Q: What does r2SCAN+rVV10 give for ordered Mg0.75Zn0.25Te [Pmn2_1]?
A: The density is 4.20 g/cm³, the energy relative to competing phases is 12 meV/atom and the cohesive energy per atom is 3.02 eV/atom.

Task: estimate the r2SCAN+rVV10 result for MgNiAs [F-43m].
Answer: density 5.62 g/cm³, energy relative to competing phases 75 meV/atom, cohesive energy per atom 3.71 eV/atom and DOS at the Fermi level 0.52 per eV per atom

Q: What does r2SCAN+rVV10 give for HgTa2S4 [R32]?
A: The density is 7.82 g/cm³, the energy relative to competing phases is 21 meV/atom, the cohesive energy per atom is 5.27 eV/atom and the DOS at the Fermi level is 0.46 per eV per atom.

Q: What does r2SCAN meta-GGA give for BaLaO [P4/nmm]?
A: The density is 4.14 g/cm³, the cohesive energy per atom is 4.96 eV/atom and the DOS at the Fermi level is 0.60 per eV per atom.

Q: What does r2SCAN meta-GGA give for Y4Mg3S9 [I4_1/amd]?
A: The density is 3.12 g/cm³, the energy relative to competing phases is 55 meV/atom and the cohesive energy per atom is 5.09 eV/atom.

Task: estimate the r2SCAN+rVV10 result for Li2CdSnS4 [C2].
Answer: density 3.34 g/cm³, energy relative to competing phases 43 meV/atom and cohesive energy per atom 3.51 eV/atom

Q: What does r2SCAN meta-GGA give for Zr3Co11Cd2B2 [R-3m]?
A: The density is 8.54 g/cm³, the energy relative to competing phases is 78 meV/atom, the cohesive energy per atom is 4.85 eV/atom and the DOS at the Fermi level is 0.67 per eV per atom.

Q: What does r2SCAN0 give for CdPd7BrF15 [R3]?
A: The density is 6.40 g/cm³ and the energy relative to competing phases is 53 meV/atom.

Q: What does r2SCAN+rVV10 give for Lu2HfSnS6 [Fdd2]?
A: The density is 5.81 g/cm³, the energy relative to competing phases is 83 meV/atom and the cohesive energy per atom is 5.52 eV/atom.

Task: estimate the r2SCAN meta-GGA result for Sc3Ti13C8 [P-3m1].
Answer: density 4.28 g/cm³, energy relative to competing phases 51 meV/atom, cohesive energy per atom 6.28 eV/atom and DOS at the Fermi level 0.48 per eV per atom

Task: estimate the r2SCAN meta-GGA result for LaAcP2 [R-3m].
Answer: density 5.99 g/cm³, energy relative to competing phases 8 meV/atom and cohesive energy per atom 5.34 eV/atom

Q: What does r2SCAN meta-GGA give for TaPd5Te2 [I4/mmm]?
A: The density is 10.17 g/cm³, the energy relative to competing phases is 2 meV/atom, the cohesive energy per atom is 4.56 eV/atom and the DOS at the Fermi level is 0.25 per eV per atom.